Simulation summary

Compound; Space group; System; Theory; Remark; Result
SeAsPO6F2; P3; -; BEEF-vdW; -; formation enthalpy -1.44 eV atom⁻¹
AlPd2Zr2Sb; I-42d; -; DFT (PBEsol); -; calculated E_gap 0.51 eV
AlCuAg2; P4/mmm; -; PET-MAD-S 1.6 (machine-learned potential); doubtful: it relaxed to a cell whose proportions differ from the given one's by over 8%; V/N 15.1 A^3/atom
AlSn3Ca2; P1; -; HISS; -; density of states within about 0.4 eV of the Fermi energy 0.361 states/eV per atom
SnLi2GeSe2S2; Fmm2; -; HSE06 hybrid DFT; -; calculated E_gap 2.13 eV
Bi2Au2RbCs3; Pm; -; MACE-MPA-0 (machine-learned potential); doubtful: it relaxed to a cell whose proportions differ from the given one's by over 8%; incompressibility 12 GPa
Al3GaAs2Sb2; P3m1; +3.38% [0001]/[11-20] shear strain; MS1; doubtful: the gap is so narrow that the bands may be crossed or inverted; calculated E_gap 0.03 eV
TaSi2C3; I-4m2; -; optB88-vdW; -; formation enthalpy 0.00 eV atom⁻¹
GaAl2N2P; P3m1; -; r²SCAN-L; doubtful: it includes the strain energy of another functional's geometry; formation enthalpy -0.70 eV atom⁻¹
AlInPAs; Pmm2; +1.5% axial strain in the [001] direction; HSE06 hybrid DFT; -; "calculated minimum direct band gap 1.589 eV; E_strained − E_unstrained 1.183 meV per atom; uniaxial stress (+ tensile, − compressive) 1.062 GPa"
Al2Ag2SSe3; C2; +1.2% axial strain in the [100] direction; r²SCAN+rVV10; -; V/N 23.3 A^3/atom
Al2CoMo; P4/mmm; -; HSE06 hybrid DFT; "not the ground state; doubtful"; single-crystal elastic constant C44 125.9 GPa